First-principles data

GFN1-xTB (tight binding) predicts that Nb-site Bi (site 1 of 2) in Nb<sub>2</sub>WMoS<sub>8</sub> (space group Pmm2, orthorhombic) (12.5% Bi) (remark: doubtful: it relaxed to a cell whose proportions differ from the given one's by over 8%) has a N(E) within ~0.4 eV of E<sub>F</sub> of 0.517 states/eV per atom.
DFT-r2SCAN predicts that Co<sub>4</sub>NiSi<sub>10</sub> (space group C2/m, monoclinic) has a N(E) within ~0.4 eV of E<sub>F</sub> of 0.249 states/eV per atom.
DFT-PBE predicts that a neutral S vacancy (next to 2 Mo and 1 Ta) in Ta2WMoS8 (space group Pmm2) (24-atom cell) (remark: doubtful) has a N(E) within ~0.4 eV of E<sub>F</sub> of 0.436 states/eV per atom.
r2SCAN+rVV10 predicts that a neutral O interstitial in Hf2TiC3 (space group P-3m1) (24-atom cell) has a N(E) within ~0.4 eV of E<sub>F</sub> of 0.135 states/eV per atom.
DFT-PBEsol gives a neutral Fe-on-Pd antisite defect (next to 2 Fe, 2 Mn, 6 Ni and 2 Pd) in MnFe<sub>2</sub>Pd<sub>3</sub>Ni<sub>6</sub> (space group Pm, monoclinic) (24-atom cell) a N(E) within ~0.4 eV of E<sub>F</sub> of 0.803 states/eV per atom, an electron spin polarization in an energy window around E<sub>F</sub> of -40.66 %, a net spin magnetisation per cell of 30.65 μB and a maximum local spin moment of 3.375 μB.
DFT-PBEsol predicts that S substituting for N (next to 3 La, 1 N and 3 Ti) in La2TiMoN4 (space group P-6m2) (1 in 16) has a N(E) within ~0.4 eV of E<sub>F</sub> of 0.295 states/eV per atom.
DFT-PBE predicts that TiNb<sub>2</sub>MoSi<sub>8</sub> (space group C222, orthorhombic) has a N(E) within ~0.4 eV of E<sub>F</sub> of 0.368 states/eV per atom.
DFT-PBEsol predicts that Hf substituting for Zr in ZrNb2 (space group Fd-3m) (25% Hf) has a N(E) within ~0.4 eV of E<sub>F</sub> of 1.549 states/eV per atom.
r2SCAN+rVV10 gives Mn substituting for Ti in HfTiSi2 (space group Pmc21) (1 in 8) a N(E) within ~0.4 eV of E<sub>F</sub> of 0.356 states/eV per atom, an electron spin polarization in an energy window around E<sub>F</sub> of 7.70 %, a net spin magnetisation per cell of 3.31 μB and a maximum local spin moment of 3.500 μB.
DFT-PBEsol gives C-site P in Zr<sub>3</sub>CN<sub>2</sub> (space group P-1, triclinic) (1 in 4) a N(E) within ~0.4 eV of E<sub>F</sub> of 0.304 states/eV per atom.
DFT-r2SCAN gives Zr-site Nb in HfZr<sub>2</sub>N<sub>3</sub> (space group P-3m1, trigonal) (1 in 8) a N(E) within ~0.4 eV of E<sub>F</sub> of 0.328 states/eV per atom.
DFT (LDA) predicts that Sn<sub>2</sub>Si<sub>3</sub>C<sub>4</sub>Ge (space group Cm, monoclinic) has a N(E) within ~0.4 eV of E<sub>F</sub> of 0.119 states/eV per atom.
DFT (LDA) gives a neutral C vacancy (site 1 of 3) in Si2CGe (space group Pm) (24-atom cell) a N(E) within ~0.4 eV of E<sub>F</sub> of 0.201 states/eV per atom.
DFT-r2SCAN gives CoNiSi<sub>4</sub> (space group R-3m, rhombohedral) a N(E) within ~0.4 eV of E<sub>F</sub> of 0.168 states/eV per atom.
DFT-PBE predicts that Au-site Pt in MgCu2-type NaAu<sub>2</sub> (6.25% Pt) (remark: doubtful) has a N(E) within ~0.4 eV of E<sub>F</sub> of 0.269 states/eV per atom.
DFT-PBEsol predicts that Cr-site Mo in TiCrC<sub>2</sub> (space group R-3m, rhombohedral) (1 in 7) has a N(E) within ~0.4 eV of E<sub>F</sub> of 0.511 states/eV per atom.
DFT-PBEsol predicts that Hf<sub>2</sub>Zr<sub>2</sub>N<sub>3</sub> (space group R3m, rhombohedral) (remark: doubtful) has a N(E) within ~0.4 eV of E<sub>F</sub> of 0.435 states/eV per atom.
DFT (LDA) predicts that a neutral O vacancy defect in monteponite (cadmium oxide) (32-atom cell) (remark: doubtful: the average over energy may be far from the value at the Fermi level itself, and can even change the other way) has a N(E) within ~0.4 eV of E<sub>F</sub> of 0.041 states/eV per atom.
DFT-PBEsol predicts that Al-site Ge (5-fold site) in SrAl<sub>4</sub> (space group I4/mmm, tetragonal) (2.78% Ge) has a N(E) within ~0.4 eV of E<sub>F</sub> of 0.309 states/eV per atom.
r2SCAN+SOC predicts that a neutral C vacancy defect (next to 3 Ti and 3 Zr) in ZrTi<sub>2</sub>C<sub>3</sub> (space group P-3m1, trigonal) (24-atom cell) has a N(E) within ~0.4 eV of E<sub>F</sub> of 0.224 states/eV per atom.
DFT-PBE predicts that FeCuIr<sub>4</sub>Se<sub>8</sub> (space group F-43m, cubic) (remark: not the ground state) has a N(E) within ~0.4 eV of E<sub>F</sub> of 0.487 states/eV per atom, an electron spin polarization in an energy window around E<sub>F</sub> of -15.24 % and a maximum local spin moment of 2.994 μB.
DFT-PBEsol predicts that Al-site Ga (site 3 of 6) in Ru<sub>4</sub>IrCu<sub>3</sub>Al<sub>6</sub> (space group Amm2, orthorhombic) (16.7% Ga) has a N(E) within ~0.4 eV of E<sub>F</sub> of 0.505 states/eV per atom.
DFT-r2SCAN predicts that Bi-site Sb in BiPd (space group P6<sub>3</sub>/mmc, hexagonal) (6.25% Sb) has a N(E) within ~0.4 eV of E<sub>F</sub> of 0.455 states/eV per atom.
DFT-PBE gives Zn substituting for Hg in BaHg (space group Pm-3m) (1 in 16) a N(E) within ~0.4 eV of E<sub>F</sub> of 0.799 states/eV per atom.
DFT-PBE predicts that Br substituting for Te (site 1 of 2) in a sheet of WTe2 (4.17% Br) has a N(E) within ~0.4 eV of E<sub>F</sub> of 0.216 states/eV per atom.
LDA (VWN) gives rocksalt scandium nitride a N(E) within ~0.4 eV of E<sub>F</sub> of 0.040 states/eV per atom.
DFT-r2SCAN predicts that Sr-site Ca in tetragonal strontium disilicide (1 in 10) has a N(E) within ~0.4 eV of E<sub>F</sub> of 0.281 states/eV per atom.
AM05 gives a neutral Cd vacancy in Li4PdCdIn2 (space group R3m) (32-atom cell) a N(E) within ~0.4 eV of E<sub>F</sub> of 0.332 states/eV per atom.
DFT (LDA) predicts that Al substituting for Si (next to 1 Co, 6 Ni and 6 Si) in CoNi3Si4 (space group R3) (25% Al) (remark: doubtful: the average over energy may be far from the value at the Fermi level itself, and can even change the other way) has a N(E) within ~0.4 eV of E<sub>F</sub> of 0.342 states/eV per atom.
DFT-PBEsol gives Na substituting for Cu in CuFe2O4 (space group I41/amd) (1 in 4) a N(E) within ~0.4 eV of E<sub>F</sub> of 0.785 states/eV per atom, an electron spin polarization in an energy window around E<sub>F</sub> of -89.82 %, a net spin magnetisation per cell of 12 μB and a maximum local spin moment of 1.345 μB.
BLYP predicts that Fe<sub>3</sub>Pt<sub>4</sub>Ni<sub>5</sub> (space group P2/m, monoclinic) has a N(E) within ~0.4 eV of E<sub>F</sub> of 0.886 states/eV per atom, an electron spin polarization in an energy window around E<sub>F</sub> of -52.06 % and a maximum local spin moment of 3.095 μB.
DFT-r2SCAN gives Ba substituting for Sr in Sr2TiNbO6 (space group I4/m) (1 in 6) a N(E) within ~0.4 eV of E<sub>F</sub> of 0.218 states/eV per atom.